crystal; case; functional; remark; result
clean Ru(0001); "reaction [C4H9S]* + SiH2(NEt2)2 → NEt2* + [C4H9S]SiH2(NEt2) (SiH2(NEt2)2 = bis(diethylamino)silane) at a full inhibitor layer of butanethiol (bound by BuSH → C4H9S* + ½ H2; 5.7 per nm²), 1.57 nm² surface unit cell, gas-phase pressure of 10 Pa"; transition-state theory on rev-vdW-DF2//r2SCAN+rVV10; "not checked against measurements; from a constrained structure, not a true saddle; the final products' energy is unknown; with estimated vibrations"; "log10 of the net rate per site in s⁻¹ at 150 °C, ignoring competing reactions -86.7; log10 of the net rate per site in s⁻¹ at 250 °C, ignoring competing reactions -70.9; log10 of the net rate per site in s⁻¹ at 350 °C, ignoring competing reactions -60.0"
amorphous HfO2 with 6.7 F per nm²; "reaction [C6H7N]* + HfCl4 → [C6H7N]·HfCl4 at a full inhibitor layer of aniline (bound by aniline → aniline*; 3.3 per nm²), less one molecule per cell,, 1.19 nm² cell, gas at 10 Pa"; transition-state theory on optB88-vdW//r2SCAN+rVV10; "not checked against measurements; one patch of a glass that a learned potential made; the slab has a lower form; with estimated vibrations"; "log10 of the net rate per site in s⁻¹ at 150 °C, ignoring competing reactions -4.0; log10 of the net rate per site in s⁻¹ at 250 °C, ignoring competing reactions -1.7; log10 of the net rate per site in s⁻¹ at 350 °C, ignoring competing reactions -0.6"
clean W(110); "reaction [C4H10Si]H* + Hf(NMe2)4 → [C4H10Si]Hf(NMe2)3* + HNMe2 (Hf(NMe2)4 = tetrakis(dimethylamido)hafnium) at a full inhibitor layer of butylsilane (bound by SiH3(nBu) → SiC4H11* + ½ H2; 4.7 per nm²), 1.48 nm² surface unit cell, gas-phase pressure of 10 Pa"; transition-state theory on rev-vdW-DF2//r2SCAN+rVV10; "not checked against measurements; from a constrained structure, not a true saddle; the final products' energy is unknown; with estimated vibrations"; "log10 of the net rate per site in s⁻¹ at 150 °C, ignoring competing reactions -61.7; log10 of the net rate per site in s⁻¹ at 250 °C, ignoring competing reactions -51.2; log10 of the net rate per site in s⁻¹ at 350 °C, ignoring competing reactions -44.1"
clean TiN(100); "reaction MoCl5 → MoCl4* + Cl* at a full inhibitor layer of 1,3-diisopropylimidazol-2-ylidene (bound by IiPr → C9H15N2* + ½ H2; 1.7 per nm²), 1.78 nm² surface unit cell, gas-phase pressure of 10 Pa"; transition-state theory on rev-vdW-DF2//r2SCAN+rVV10; "not checked against measurements; its electronic state is in doubt; no saddle was found; the product can fall back, so it assumes a further step that takes 1 s; the products lie above the transition state; with estimated vibrations"; "log10 of the net rate per site in s⁻¹ at 250 °C, ignoring competing reactions -7.1; log10 of the net rate per site in s⁻¹ at 400 °C, ignoring competing reactions -5.5; log10 of the net rate per site in s⁻¹ at 550 °C, ignoring competing reactions -4.5"
amorphous SiO2 with 4.1 OH/nm²; "reaction O-H* + Ru(EtCp)2 → O-Ru(EtCp)* + EtCpH (Ru(EtCp)2 = bis(ethylcyclopentadienyl)ruthenium) at a full inhibitor layer of benzoic acid (bound by PhCOOH + OH* → C7H5O2* + H2O; 3.4 per nm²), less one molecule per cell,, 1.45 nm² surface unit cell, gas-phase pressure of 10 Pa"; transition-state theory on optB88-vdW//r2SCAN+rVV10; "not checked against measurements; one patch of a glass that a learned potential made; the slab has a lower form; with estimated vibrations"; "log10 of the net rate per site in s⁻¹ at 150 °C, ignoring competing reactions -33.4; log10 of the net rate per site in s⁻¹ at 250 °C, ignoring competing reactions -25.1; log10 of the net rate per site in s⁻¹ at 350 °C, ignoring competing reactions -21.2"
clean Cu(111); "reaction Hf(OiPr)4 → C12H27HfO4* + H* (by C-H scission; Hf(OiPr)4 = tetraisopropoxohafnium) at a full inhibitor layer of butanethiol (bound by BuSH → C4H9S* + ½ H2; 6.1 per nm²), 1.48 nm² surface unit cell, gas-phase pressure of 10 Pa"; transition-state theory on r2SCAN+rVV10; "not checked against measurements; a surface atom is drawn up, over an unknown barrier; from a constrained structure, not a true saddle; the final products' energy is unknown; with estimated vibrations"; "log10 of the net rate per site in s⁻¹ at 150 °C, ignoring competing reactions -37.9; log10 of the net rate per site in s⁻¹ at 250 °C, ignoring competing reactions -31.3; log10 of the net rate per site in s⁻¹ at 350 °C, ignoring competing reactions -26.8"